Computed values

According to r²SCAN+rVV10, (benzene)(1,3-cyclohexadiene)ruthenium adsorbed on a full inhibitor layer of bis(dimethylamino)dimethylsilane (bound by SiMe2(NMe2)2 → SiC6H17N2* + ½ H2; 1.9 per nm²), less one molecule per cell, on bare Ru(0001) slab (1.57 nm² cell) has a shortest adsorbate–surface C–Ru distance (C of the adsorbate, Ru of the surface) of 2.14 Å, a shortest Ru–Ru distance between the molecule and the surface of 2.39 Å, a Δz of the precursor's Ru from the undisturbed layer's top heavy atom, positive above it of -2.7 Å and an adsorbate net charge from Bader analysis of -0.71 e.
At the rev-vdW-DF2 on r²SCAN+rVV10 geometries level, lone magnesium atom on a free-standing one-layer h-BN membrane with a 21.8° pentagon/heptagon tilt grain boundary of the N-N bonded type (remark: the same calculation in r2SCAN+rVV10 missed its lab check; the highest hop lies on one face, not in the crossing) shows a transition-state energy for penetration relative to the free atom of 1.62 eV and a transition-state energy of through-layer migration, adatom on the pristine layer as reference of 1.77 eV.
According to RPBE//r²SCAN+rVV10, the reaction AsH3(g) + CH3* → AsH2* + CH4(g) (exchange with a surface group; the molecule's H atom bonds to the surface group's C atom, and the rest of the molecule stays on the surface) at a surface In atom on otherwise clean (2×4)-reconstructed (001) surface of InP with mixed dimers (a neighbouring P bears H, 2.77 nm² cell) (remark: not checked against measurements) has a forward reaction barrier from the adsorbed state of 1.45 eV, a ΔE‡ measured from the infinitely separated reactants of 1.61 eV, an Ea,rev (from adsorbed products) of 2.25 eV and an Ea,overall incl. desorption (largest energy increase from any state to a later one) of 1.61 eV.
According to GGA-PBEsol, the band of the rock of OH2 bonded to Zr (mixed with the wag of OH2 bonded to Zr; bend of OH bonded to two Zr; one mode per cell) on hydroxyl-terminated monoclinic ZrO2(-111) with 2.3 terminal and 2.3 bridged OH per nm² plus 2.3 coadsorbed H2O per nm² (1.3 nm² cell) (remark: not checked against measurements) has a surface-normal component of the infrared intensity per cell of 120 km/mol.